{"formula": "film of cubic K₂SiF₆(110) on cubic MgAl₂O₄(110)", "xc": "r2SCAN+rVV10 with HSE06 band edges", "valence offset (film less substrate) [eV]": -3.63, "conduction offset (film less substrate) [eV]": -0.698}
{"formula": "film of cubic CdSe(100) on tetragonal SnO(001)", "xc": "r2SCAN+rVV10 with HSE06 band edges", "valence offset (film less substrate) [eV]": -0.585, "conduction offset (film less substrate) [eV]": 0.564}
{"formula": "F-43m ZnSe(100) on Pmc21 InGaN2(100) [wurtzite (11-20)]", "xc": "r2SCAN+rVV10 with HSE06 band edges", "valence offset (film less substrate) [eV]": -0.281, "conduction offset (film less substrate) [eV]": 0.466}
{"formula": "film of rhombohedral KTbS₂(101̄4) on cubic BaSnO₃(100)", "xc": "r2SCAN+rVV10 with HSE06 band edges", "remark": "4f levels left out", "valence offset (film less substrate) [eV]": 1.92, "conduction offset (film less substrate) [eV]": 2.47}